crystal & functional & energy relative to the initial configuration [eV] \\
\hline
Si: silicon with 4 Si added, in charge state +2, structure d6c5be & PBEsol & 1.19 \\